Formula & Space group & Functional & Density [g cm⁻³] & Signed distance to the hull of all other phases (positive above) [meV atom⁻¹] & Cohesive energy [eV per atom] \\
\hline
Li$_{2}$O$_{6}$SnTe & Pnn2 & r²SCAN & 5.42 & -12 & 4.31 \\